Simulation summary

According to DFT-r2SCAN, intermetallic Sc2Re3Al [#194] has a calculated band gap of 0.00 eV.
At the DFT-r2SCAN level, K2CrO4 (potassium chromium oxide) [#62] shows a net magnetic moment of 0.00 μB per atom.
According to r2SCAN with independent particles and HSE06's gap, at long wavelengths, K4CaZnTe4 (potassium calcium zinc telluride) [#23] has a long-wave birefringence by independent particles of 0.062 and a long-wave refractive index by independent particles of 2.10.
According to DFT-r2SCAN, CaPd2Au [P4/mmm] has a volume of 17.6 Å³ per atom.
According to r2SCAN, averaged at 300 K, InGaBr2 [Pmma] has a mean hole mass of 0.37 mₑ.
According to r2SCAN+rVV10, PbI2 (lead iodide) [#51] has a net magnetic moment of 0.00 μB per atom.
At the DFT-HSE06 level, ordered Ge0.75Si0.25O2 [#65] shows a calculated least direct gap of 4.53 eV, a density of 5.83 g/cm³ and an energy above competing phases of 60 meV/atom.
At the DFT-PBEsol level, Pt5CdP (platinum cadmium phosphide) [#123] shows a phonon-limited resistivity at 300 K along the best direction of 14.52 μΩ cm, a ratio of the highest to the lowest resistivity by direction of 1.10, a phonon-limited resistivity at 77 K by Ziman's formula of 2.86 μΩ cm, a rise of the phonon-limited resistivity with temperature at 300 K of 0.35 % per K, a Drude lifetime of the electrons at 300 K of 17.7 fs and a plasma energy in PBEsol of 4.30 eV.
According to r2SCAN+rVV10, ZrMoTe4 (zirconium molybdenum telluride) [#10] has a formation energy of -0.57 eV per atom.
At the DFT-PBEsol level, AcTe (actinium telluride) [#225] shows a density of 8.19 g/cm³ and a states at Fermi level of 0.63 per eV per atom.
At the r2SCAN+rVV10 level, NaLi3I4 [Pca21] (remark: without LO-TO splitting) shows a highest zone-center phonon frequency of 332 cm⁻¹.
At the the Bethe-Salpeter equation (on r2SCAN's bands) level, RbNaTiO3 (rubidium sodium titanium oxide) [#15] (gap: G0W0) shows a binding energy of the lowest singlet exciton by the Bethe-Salpeter equation of 1.786 eV, a height of the first bright exciton above the lowest singlet of 0.000 meV, a separation of the lowest singlet from the first that isn't dark of 0.000 meV, a total oscillator strength of the first bright exciton of 0.17 per nm³, a best-polarised oscillator strength of the first bright exciton of 0.5 per nm³ and a height of the lowest singlet exciton above the lowest triplet of 54.9 meV.
According to DFT-r2SCAN, AgHg2SbBr2 [#122] has a volume of 34.1 Å³ per atom.
At the derived from r2SCAN+U and from harmonic phonons (PBEsol) level, Li2NiCoO4 (lithium nickel cobalt oxide) [#10] shows a harmonic heat capacity per volume at 298 K by PBEsol of 3.82 MJ/(m³·K).
According to DD-r2SCANH, Mg(SCN)2 [#12] has a calculated band gap of 6.61 eV.
At the Boltzmann transport with scattering in proportion to the density of states (r2SCAN's bands fitted to HSE06's, with spin-orbit coupling) level, Ca2PdH4 (calcium palladium hydride) [#139] (temperature: 600, bands: hse06, doping: 20) shows a Seebeck coefficient with 10²⁰ electrons per cm³ at 600 K, with scattering in proportion to the density of states of -214 μV/K and a Seebeck coefficient with 10²⁰ holes per cm³ at 600 K, with scattering in proportion to the density of states of 199 μV/K.